First-principles data

Compound, Symmetry, Case, Functional, Remark, Result
Ga2InAsS3, Cm, -, SevenNet-0 (machine-learned potential), -, formation energy from the elements -0.51 eV atom⁻¹
tantalum oxide (Ta2O5), Pmmn, -3% [010] uniaxial strain, DFT (r2SCAN), without LO-TO splitting, highest-frequency Γ mode without LO–TO splitting 1053 cm^-1